Formula	Case	Theory	Remark	Log10 of the rate of crossing the barrier in s⁻¹ (from the gas at 1 Torr, per free site, 100 °C)	Log10 of the rate of crossing the barrier in s⁻¹ (from the gas at 1 Torr, per free site, 200 °C)	Log10 of the rate of crossing the barrier in s⁻¹ (from the gas at 1 Torr, per free site, 300 °C)	Log10 of the rate of crossing the barrier in s⁻¹ (from the gas at 1 Torr, per free site, 400 °C)
α-cristobalite SiO2(101) with single silanols (one OH per surface Si) at 4.9 per nm²	reaction O-WCl4* + H2 → O-WHCl3* + HCl (co-reactant's ligand exchange; following O-H* + WCl5 → O-WCl4* + HCl; the grafted W is bonded to one O and one OH of the surface), A = 1.63 nm² per surface cell	transition-state theory on rev-vdW-DF2//r²SCAN+rVV10	r2SCAN+rVV10 missed its lab check on barriers; the products lie above the transition state	-9.2	-6.3	-4.4	-3.0